DFT results

formula, system, method, remark, result
the aqueous cleavage of the Si-O bond of Si(OH)2-O in the ring Si(OH)2O(SiH2O) (a cluster model of strained SiO2) by water, "3 further explicit waters, in pure water, associative path", LC-ωPBE-D3(BJ)/SMD//B3LYP-D4, this method missed its lab check, maximum Gibbs energy rise from the reactants or any minimum to a later transition state at 25 °C 32.4 kJ mol⁻¹; log10 of the Eyring rate constant per bond (s⁻¹) in pure water at 25 °C 7.1
water-induced Si–Ge bond scission in aqueous Si(GeH3)2(OH)-GeH3 (a molecular model of SiGe), "3 further explicit waters, in pure water, associative path", PBE0-D3(BJ)/SMD//B3LYP-D4, this method missed its lab check; a lower path may exist; ωB97M-V's barriers for Ge and SiGe are far above those from measured etch rates, maximum Gibbs energy rise from the reactants or any minimum to a later transition state at 25 °C 89.6 kJ mol⁻¹; log10 of the Eyring rate constant per bond (s⁻¹) in pure water at 25 °C -2.9
the aqueous cleavage of the Sn-O bond of Sn(CH3)(OH)2-OSn(OH)2CH3 (a cluster model of a tin-oxo resist) by OH⁻, "3 further explicit waters, etchant at 1 mol/L, hydrolysis", r2SCAN-D4/SMD//B3LYP-D4, "this method missed its lab check; rough, as its top isn't a saddle; the metal has fewer neighbors than in many solids, so may react far more easily than its film; the metal may hold too few waters; ωB97M-V's barriers on metals are below measured ones; forms with a further bridge, which can be much lower, were left out", maximum Gibbs energy rise from the reactants or any minimum to a later transition state at 25 °C 33.1 kJ mol⁻¹; log10 of the per-bond transition state theory rate in s⁻¹ at 25 °C in 1 M etchant 7.0
HF-induced splitting of Si(OSiH3)2(OH)-OSiH3 (SiO2 model cluster) at its Si–O bond under aqueous conditions, "3 further explicit waters, etchant at 1 mol/L, associative path", r2SCAN-D4/SMD//B3LYP-D4, this method missed its lab check, maximum Gibbs energy rise from the reactants or any minimum to a later transition state at 25 °C 52.1 kJ mol⁻¹; log10 of the per-bond transition state theory rate in s⁻¹ at 25 °C in 1 M etchant 3.7